low-density a-InGaZnO4 (ρ = 5.24 g/cm³), O atom (bonded to 1 In, 1 Ga and 1 Zn; 3.62 Å from the defect) at an O vacancy holding two H (charge 0; as two H on metals; the missing O was bonded to 2 In and 2 Zn; nearest metals Zn at 2.1 Å, In at 2.2 Å, Zn at 2.6 Å, In at 3.2 Å and Ga at 3.4 Å)
functional: HSE06 on r²SCAN geometries
remark: such values missed their lab check; a learned potential made the glass; includes a lasting rearrangement of the glass
nuclear quadrupole coupling constant C_Q of ¹⁷O: 5.97 MHz